DFT results

r2SCAN+rVV10 run on ScZrTe₄ (#10) finished: elastic constant (C11) = 41.2 GPa, elastic constant (C12) = 17.3 GPa, elastic constant (C13) = 17.5 GPa, elastic constant (C22) = 63.0 GPa, elastic constant (C23) = 18.1 GPa, elastic constant (C33) = 64.3 GPa
DFT-r2SCAN run on AlSiO₃(OH) (#14) finished: elastic constant (C11) = 261 GPa, elastic constant (C12) = 2.0 GPa, elastic constant (C13) = 169 GPa, elastic constant (C22) = 212 GPa, elastic constant (C23) = 123 GPa, elastic constant (C33) = 498 GPa
DFT-r2SCAN run on ordered Sr₀.₅Ca₀.₅NiIn₂ (#38) finished: elastic constant (C11) = 104 GPa, elastic constant (C12) = 55.1 GPa, elastic constant (C13) = 35.4 GPa, elastic constant (C22) = 108 GPa, elastic constant (C23) = 39.4 GPa, elastic constant (C33) = 64.3 GPa
DFT-r2SCAN run on SrCu₃P₂ (#12) finished: elastic constant (C46) = 4.6 GPa
r2SCAN+U run on K2Co(SeO4)2·6H2O (P21/c) finished: elastic constant (C11) = 38.2 GPa, elastic constant (C12) = 19.9 GPa, elastic constant (C13) = 21.3 GPa, elastic constant (C22) = 40.2 GPa, elastic constant (C23) = 17.0 GPa, elastic constant (C33) = 46.1 GPa
DFT-r2SCAN run on Hf₂CuAs (#11) finished: elastic constant (C11) = 280 GPa, elastic constant (C12) = 98.3 GPa, elastic constant (C13) = 95.1 GPa, elastic constant (C22) = 263 GPa, elastic constant (C23) = 115 GPa, elastic constant (C33) = 227 GPa
DFT-r2SCAN run on Dy2Fe2Si2C (C2/m) finished: elastic constant (C44) = 104 GPa, elastic constant (C55) = 68.9 GPa, elastic constant (C66) = 77.2 GPa, elastic constant (C15) = 17.2 GPa, elastic constant (C25) = 4.3 GPa, elastic constant (C35) = -23.8 GPa
r2SCAN+rVV10 run on Sb2Te3 (C2/m) finished: elastic constant (C44) = 34.9 GPa, elastic constant (C55) = 17.6 GPa, elastic constant (C66) = 11.9 GPa, elastic constant (C15) = -8.5 GPa, elastic constant (C25) = 8.0 GPa, elastic constant (C35) = -1.1 GPa